Calculated properties

Crystal, Space group, Case, Theory, Remark, Result
NbSi2, P6222, "interstitial B next to a vacancy of Nb, in a hole beside the vacant site", PBEsol + defect scattering theory, not checked against measurements, residual resistivity in the dilute limit (averaged over directions) 78.6 μΩ cm per at.%
"Al0.75Sc0.25N with dual cation substitution by Mg (8.33%) and Zr (8.33%) in the layered-hexagonal (h-BN-type) phase, layers held planar", -, "stress-free, one quasi-random Al28Sc12Zr4Mg4N48 cell", r²SCAN+rVV10, -, effective coordination number of Mg 4.7; mean bond length of Mg 2.120 Å; effective coordination number of N 4.5; mean bond length of N 2.025 Å